Calculated properties

According to GGA-PBEsol, a Cl adatom on Hf(0001) has a distance to the nearest Hf atom (at its lowest site) of 2.62 Å, a height above the clean surface's outermost atom (at its lowest site) of 1.81 Å, a magnitude of its Hirshfeld spin moment (at its lowest site) of 0.00 μB and an energy in the hcp hollow less that in the fcc hollow of 0.136 eV.